DFT results

Formula, Symmetry, Method, Volume [A^3/atom]
SnPb2Mg3Se6, C2/m, PBE, 25
ordered In1.5Ga0.5O3, R3, PBEsol+D3(BJ), 12
LaYAl6, P-6m2, PBE, 21
Cu2CdSn, P-6m2, MACE-MPA-0 (machine-learned potential), 19
TaAl, P4/mmm, PBEsol, 16
CoCu2, I4/mmm, PBEsol, 11
MgSn2ZnO4, Cmmm, r2SCAN, 14
Ga5Al3N3SbAs4, P3m1, SevenNet-0 (machine-learned potential), 19
LaCo2GeSi, I4mm, PBE, 17
Mn2Fe2Co, C2/m, PET-OMat-S (machine-learned potential), 11
AuPb4, Ccce, PET-MAD-S 1.6 (machine-learned potential), 30
PdPtSn8, C222, PBEsol, 24
TaVTi2O8, Immm, PBE, 11
TaVC, P3m1, PBE, 13
ordered Mg0.5Cd0.5Se0.75Te0.25, P3m1, PBE, 30
Li12Cl9IBr2, C2/m, MACE-MPA-0 (machine-learned potential), 19